Computed values

Task: estimate the PBE result for Na5ClBr4 (I4/mmm).
Answer: conduction-band effective mass 0.34 m_0

Q: What does LDA give for hexagonal Ge1 Sn1 (P6₃mc) ((112̄0) plane strained biaxially by -1.2%)?
A: The V/N is 27.8 Å3/atom.